Calculated properties

Crystal; Space group; Case; Theory; Remark; Result
monoclinic HfO2; -; Sn-Nb pair (Sn(Hf)–Nb(Hf)), defect charge of +1; r2SCAN; such values missed their lab check, which had only other elements; "initial-state Hf 4f core-level binding energy shift relative to the pristine crystal for an atom 3.2 Å from the defect center 0.33 eV; initial-state Hf 4f core-level binding energy shift relative to the pristine crystal for an atom 4.4 Å from the defect center 0.10 eV"
diamond-cubic Ge; Fd-3m; In on Ge's site next to S on Ge's site, at the measured lattice, charge 0, spin 1/2, about C3v symmetry, nucleus: Ge with 4 Ge at 2.45 to 2.46 Å, 3.92 Å from the atom with the most spin, mean of 6 alike; r2SCAN on HSE06 geometries; "the cell is far too small for this state; sensitive to the k-mesh; rough, as it's sensitive to the k-mesh; the isotropic part lacks core polarization"; "isotropic ⁷³Ge hyperfine constant -20.1 MHz; ⁷³Ge anisotropic hf coupling A_aniso (A∥ = A_iso + 2A_aniso) -0.56 MHz"
Ir(111) with 0.25 ML of O in fcc hollows, (2×2); -; "band of the C-H stretch of CH bonded to two C and Ir (the higher in wavenumber of 2 such; 4 modes per cell) at the reacting site after the step RuCp2 → Ru(C5H5)* + C5H5*, cell area 1.0 nm²"; rev-vdW-DF2; the product may have lower forms; average length of the bonds undergoing the stretching vibration 1.091 Å
beta-Ga2O3; -; vacancy-Li pair (V(O)–Li(Ga)), charge +2, spin 1, on the Ga site with 4 O at a mean 1.84 Å and the O site with 3 Ga at a mean 1.91 Å, about Cs symmetry, nucleus: O with 1 Li at 1.84 Å and 2 Ga at 1.89 to 2.02 Å, with the most spin, mean of 2 alike; r2SCAN on HSE06 geometries; -; "¹⁷O NQCC -10.3 MHz; spin density integrated over the atom's Voronoi cell 0.721 electrons"
NH adsorbed on Al-terminated NiAl(100); -; -; rev-vdW-DF2; -; "q_ads (Bader) -1.62 e; change in work function due to adsorption of one adsorbate per 1.0 nm² -0.32 eV; top harmonic vibrational frequency of the adsorbed species 3335 cm-1"
galena (PbS); -; Ga atom occupying a Pb lattice site (Ga(Pb)); r2SCAN+rVV10 with HSE06 band edges; "spin-orbit coupling matters here, and is left out; this method missed its lab check"; "(+1/-1) defect level above the top of the valence band 0.67 eV; (+1/-1) defect level below the bottom of the conduction band 0.14 eV"
clean Pd(111) surface; -; "Si atom (in H6NSi3; bonded to 2 H and N, and to 3 Pd of the surface; one of 3 alike) of reacted trisilylamine (split into H6NSi3 (on Pd) and 3 × H (on Pd)), θ = 0.95 nm⁻²"; RPBE ΔSCF on r2SCAN+rVV10 geometries; "its lab check passed, but had no case like this; other products may be lower"; Si 2p3/2 binding energy (referenced to the Fermi level, calibrated to one measured line) 100.18 eV
amorphous In-Ga-Zn-O (In:Ga:Zn = 1:1:2); -; "Ga atom (bonded to 4 O; 3.51 Å from the defect) at interstitial H (charge -1; as H on metal; nearest metals Ga at 1.7 Å, Zn at 1.8 Å, Zn at 2.3 Å, Ga at 2.4 Å and Ga at 3.5 Å)"; r2SCAN; "not checked against measurements; a learned potential made the glass; usually not the lowest form at this charge; without the cell's charged background, about 0.2 eV higher per unit of positive charge; with the core hole its sign may differ"; "initial-state Ga 1s core-level shift (CLS) from the mean Ga binding energy in the defect-free film -0.48 eV; ΔEB(Ga 1s, initial state) with respect to the same site in the defect-free cell -0.02 eV"
hafnon (HfSiO4); -; Fe atom occupying a Hf lattice site (Fe(Hf)), lowest-energy configuration for each charge state; r2SCAN; "the spin is unsure; not checked against measurements"; "(0/-1) defect level above the top of the valence band 0.12 eV; pressure coefficient of the energy separation from the VBM up to the (0/-1) level 2 meV/GPa; d(EC − ET)/dp, 0/-1 level 23 meV/GPa"
amorphous In-Ga-Zn-O (In:Ga:Zn = 1:1:4); -; "O atom (bonded to 2 In and 2 Zn; 2.49 Å from the defect) at interstitial H (charge -1; as a hydroxyl; nearest metals Zn at 2.5 Å, In at 2.6 Å, Zn at 2.9 Å, In at 2.9 Å and Zn at 3.4 Å)"; HSE06 on r2SCAN geometries; "such values missed their lab check; a learned potential made the glass; metals trap two of the electrons, and in HSE06 such forms are almost never as stable as charge +1; includes a lasting rearrangement of the glass"; ¹⁷O quadrupole coupling C_Q (eQV_zz/h) -2.79 MHz
As1 Ga1; F-43m; Li_i at the As core of the full 60° dislocation, Burgers vector 1/2⟨110⟩, line along ⟨110⟩, glide plane (111), core structure: glide set, with a 5/7 ring and a single period, one defect per 16.0 Å of line; r2SCAN; -; "nearest-neighbour distance of Li in the bulk, charge state +1 2.50 Å; net charge on the lithium atom from Löwdin population analysis, for the bulk defect with total charge +1 0.76 e"
nitrogen on the oxygen site with added fluorine near the interface of a-Al2O3 on a-InGaZnO4; -; within non-crystalline InGaZnO4, 2.5 Å from interface no. 1; HSE06; "one site in one model; this method missed its lab check"; A_iso(14N) of the atom with the highest spin population, q = -1 32.0 MHz
CH4 on the (111) face of fluorinated bixbyite Y2O3 with 9.3 F/nm²; -; intact molecule, surface coverage 0.52 nm^-2; r2SCAN+rVV10; one of several forms of this termination; "E_def(surface) 0.01 eV; adsorbate deformation energy 0.01 eV; E_int between the deformed adsorbate and surface -0.23 eV; nonlocal vdW term of the adsorption energy -0.10 eV; ΔZPE_ads 0.04 eV; top harmonic vibrational wavenumber of the adsorbate 3164 cm-1"
rearranged form of bare C54-TiSi2(001), after adsorbing 15.3 O per nm²; -; 1.57 nm² surface cell; r2SCAN+rVV10; "a rebuilt layer, which a real surface needn't reach; from a provisional projection"; "initial mean ICOHP of intact Si–Ti backbonds, surface Si later bonded to 4 added O -1.97 eV; mean ICOHP per intact Si–Ti back bond in the modified surface, surface Si carrying 4 added O -0.31 eV"
a-Al2O3 (7.2 OH/nm²); -; "surface O atom (bonded to H and Al, and to In of the adsorbate; 0.5 Å below the adsorbate-free surface's top heavy atom) beside the adsorbed product of the step O-H* + InMe3 → O-InMe2* + CH4, θ = 0.90 nm⁻²"; HSE06 ΔSCF on r2SCAN+rVV10 geometries; "its lab check passed, but had no case like this; one small patch, and a learned potential made the glass; the surface is metastable, as it has a lower form; the product may have lower forms"; "EB(O 1s) (adsorbate-free surface E_vac = 0, calibrated to one experimental line) 537.24 eV; O 1s relative binding energy (substrate line set to zero) 1.25 eV"
the aqueous reaction CH3COOH + Si(OH)2(CH3)(OSiH3) → Si(OH)2(CH3)(OC(O)(CH3)) + SiH3(OH); -; undissociated molecules at 1 mol/L in pure water, no explicit solvent; ωB97M-V/SMD//B3LYP-D4; checked against only a few measurements; "ΔrG(25 °C) 22.1 kJ/mol; electronic reaction energy 22.6 kJ/mol"